Computed values

With DFT (PBEsol), we obtain for MoCo$_5$ (Cmmm, #65) a DOS within ~0.2 eV of E$_F$ of 1.312 states/eV per atom, a spin polarization near E$_F$ of -23.15 %, a Voigt–Reuss–Hill shear modulus of 128.3 GPa, a VRH-averaged elastic modulus E of 327.6 GPa, a max. atomic spin moment m$_s$ of 1.129 μB and a Poisson's ratio (Hill) of 0.276.